DFT results

At the DFT (r2SCAN) level, interfacial H in Mo(110)/bcc Ta(110) matched in a coincidence cell (solute in its most stable interstice, coverage 1 atom per 0.63 nm², 9 surface cells matched to 8, twisted by 19.5°, Ta lattice strained 1.1% and 1.1%) (remark: not checked against measurements; an idealized interface, with no sites tried inside the Ta; an atom of the conductor has entered the other material) shows a segregation energy from an interstitial site in bulk Mo (negative if bound) of -0.72 eV.
At the transition-state theory on r²SCAN+rVV10 level, the reaction Hf(NMe2)4 → Hf(NMe2)3* + NMe2* (Hf(NMe2)4 = tetrakis(dimethylamido)hafnium) at a full inhibitor layer of butanethiol (bound by BuSH + OH* → C4H9S* + H2O; 4.1 per nm²) on a-MoO3 with 4.1 OH/nm² (Mo native oxide model) (1.46 nm² slab cell, gas phase at 10 Pa) (remark: not checked against measurements; a lower path may exist; a surface atom is drawn up, over an unknown barrier; from a constrained structure, not a true saddle; includes a rearrangement of the surface; one patch of a glass that a learned potential made; the constraint may raise the top; the top lies beyond the product, and no barrier on the way was located; with estimated vibrations) shows a log10 of the prefactor of the reaction from the adsorbed state in s⁻¹ (250 °C) of 9.9.
At the LAK on r²SCAN geometries level, an O atom (bonded to 1 In, 1 Ga and 1 Zn; 3.74 Å from the defect) (the lower in coupling of 2 such) at an O vacancy holding one H (charge +1; as H on metal; the missing O was bonded to 1 Ga and 2 Zn; nearest metals Ga at 1.9 Å, Zn at 2.1 Å, Zn at 2.2 Å, Zn at 3.0 Å and Ga at 3.0 Å) in InGaZnO4 in a low-density amorphous state at 5.24 g/cm³ (remark: such values missed their lab check; a learned potential made the glass; includes a lasting rearrangement of the glass) shows a quadrupole coupling C_Q of ¹⁷O of 3.70 MHz.
According to transition-state theory on optB88-vdW//r²SCAN+rVV10, the reaction HfCl4 → HfCl3* + Cl* at a full inhibitor layer of aniline (bound by aniline → C6H6N* + ½ H2; 4.5 per nm²) on clean (100)-oriented TiN surface (1.78 nm² slab cell, gas phase at 10 Pa) (remark: not checked against measurements; from a constrained structure, not a true saddle; other bonds change too; the inhibitors move aside, over an unknown barrier; with estimated vibrations) has a log10 of the reverse rate constant in s⁻¹ (250 °C) of -8.1.
According to LAK ΔSCF on r²SCAN geometries, an In atom (with a share of the trapped electrons; neighbours O at 2.11, 2.17, 2.28 and 2.58 Å; nearest metal In at 2.79 Å; 2.97 Å from the defect) at an O vacancy holding one H (charge -1; as H on metal; the missing O was bonded to 3 In and 1 Ga; nearest metals Ga at 1.6 Å, In at 2.3 Å, In at 2.6 Å, In at 3.0 Å and In at 3.6 Å) in amorphous In-Ga oxide (In:Ga = 3:1) (remark: not checked against measurements; a learned potential made the glass; it may ionize in a larger cell; metals trap two of the electrons, and in HSE06 such forms are almost never as stable as charge +1; without the cell's charged background, about 0.2 eV higher per unit of positive charge) has a core-level In 3d binding-energy shift (relative to its element's mean in the defect-free film) of -0.57 eV.
At the ωB97X-D3(BJ) level, the gas-phase formation of HfF3I and AlFI2 from HfF4 and AlI3 via ligand exchange shows a reaction entropy at 298 K and 1 bar of 23.1 J/(mol K) and a zero-point contribution to the reaction enthalpy of 0.7 kJ/mol.
At the PW6B95-D3(BJ)//ωB97X-D3(BJ) level, a ligand-transfer intermediate in the gas-phase reaction Al(CH3)2Cl + Al(C2H5)3 → Al(C2H5)(CH3)2 + Al(C2H5)2Cl (total spin 0, having both the existing and the new bonds) (remark: not checked against measurements) shows an enthalpy at 298 K relative to the separated reactants of -107.4 kJ/mol.
According to RPBE//rev-vdW-DF2, the elementary step SiH* + * → H* + Si* on Rh(211) with 20.6 Si/nm² pre-adsorbed (1.07 nm² surface supercell) (remark: not checked against measurements; the surface itself rearranges; the layer rearranges into a lower form than its reference; an adsorbed state may be short-lived; the layer has a lower arrangement that the search missed) has a reaction energy (each species adsorbed separately) of 0.25 eV.